PBEsol gives a single Ir adatom on Si(111), with one CH3 on each top Si atom (unreacted with the surface) (remark: the same calculation in r2SCAN+rVV10 missed its lab check; may include a change of the surface itself; an atom lies within the surface) an E$_{bind}$ vs. free atom (> 0 if bound) of 6.80 eV.